Computed values

Compound & Space group & Case & Functional & Remark & Calculated E$_g$ [eV] & measured \\
\hline
ordered Si$_{0.5}$Sn$_{0.5}$ & P-6m2, hexagonal & under biaxial strain of +0.8% in the (0001) plane & B3PW91 & - & 0.93 & - \\
AlB2-type ZrB$_2$ & - & - & HSE03 & - & 0.00 & - \\
Sb$_4$S$_5$ & P2$_1$, monoclinic & pressure: 1 GPa & N12-SX & - & 1.88 & - \\
TlSbCl$_6$ & C2/m, monoclinic & - & hybrid DFT (HSE06) & - & 2.99 & - \\
ZrGa$_2$ & P6/mmm, hexagonal & +3% [0001]/[11-20] shear strain & DFT (r2SCAN) & - & 0.00 & - \\
ordered AlAs$_{0.8}$Sb$_{0.2}$ & R3m, rhombohedral & - & evGW0@PBEsol & - & 1.31 & - \\
MnSiO$_3$ & Pmma, orthorhombic & - & rVV10 & not the ground state & 0.00 & - \\
Ti$_5$Al$_2$ & C2/m, monoclinic & pressure: 12 GPa & DFT (PBEsol) & - & 0.00 & - \\
Hf$_3$VC$_4$ & Pmmm, orthorhombic & - & hybrid DFT (HSE06) & - & 0.00 & - \\
Ti3MoGe2 & P4/mmm & - & HISS & - & 0.00 & - \\
ordered In$_{0.4}$Ga$_{0.4}$Al$_{0.2}$As & Imm2, orthorhombic & - & evGW0@r2SCAN & - & 1.31 & - \\
La$_2$C$_2$N$_4$ClF & Pm, monoclinic & - & hybrid DFT (HSE06) & - & 4.55 & - \\
Fe$_3$GaAl$_2$ & P4/mmm, tetragonal & under biaxial strain of -3.6% in the (001) plane & PBEsol+DMFT & - & 0.00 & - \\
Ba2Zn3Ga & Pmm2 & - & HISS & - & 0.00 & - \\
3R-WS2 & R3m & -1.2% biaxial strain in the (0001) plane & rev-vdW-DF2 & - & 1.02 & unstrained WS2 (3R, R3m): optical gap 2.07 eV \\
ordered W$_{0.5}$Mo$_{0.5}$GeSi & Cm, monoclinic & - & HSE12s+SOC & - & 0.00 & - \\